Calculated properties

According to r2SCAN+rVV10, monoclinic Y₂Si₂O₇(110) on zinc-blende AlSb(110) has an ideal work of separation of 0.748 J m-2, a shortest interatomic distance across the interface of 1.80 Å and an interface dipole (ID) of -1.72 eV.
According to r2SCAN+rVV10, fcc Pt(111) on trigonal SrZn₂As₂(0001) (remark: this method failed a lab check: work of separation) has an ideal work of separation of 2.22 J m-2.